Simulation summary

Al₂B₃N₅ [Imm2], under biaxial strain of +1% in the (001) plane
functional: GLLB-SC
theoretical bandgap energy: 5.4 eV

AgGa2SbSe2 [I-4m2]
functional: DFT-HSE06
remark: doubtful
theoretical bandgap energy: 0.3 eV

ScGaAlN₃ [Imm2], under 7.5 GPa
functional: DFT (LDA)
theoretical bandgap energy: 1.6 eV

Al4C2SSe [I-4]
functional: evGW0@r²SCAN
theoretical bandgap energy: 2.6 eV

ordered PbSe₀.₇₅Te₀.₂₅ [R3m]
functional: DFT-HSE06
theoretical bandgap energy: 1.2 eV

Fr₂CaH₄ [I4/mmm]
functional: DFT-HSE06
theoretical bandgap energy: 3.7 eV

AuPbAs [P3m1]
functional: HSE12s
theoretical bandgap energy: 0.0 eV

NaNCO [R3̄], under 4 GPa
functional: DFT-HSE06
theoretical bandgap energy: 6.3 eV

CaMgIn₄O₈ [Pm]
functional: DFT-HSE06
theoretical bandgap energy: 3.1 eV

ScZr₃Ga₂ [P4̄m2]
functional: DFT-HSE06
theoretical bandgap energy: 0.0 eV

orthorhombic perovskite potassium metaniobate, under biaxial strain of +0.8% in the (010) plane
functional: DFT-HSE06
theoretical bandgap energy: 3.4 eV

CuInPbTe₃Se [P1]
functional: DFT-HSE06
remark: doubtful
theoretical bandgap energy: 0.4 eV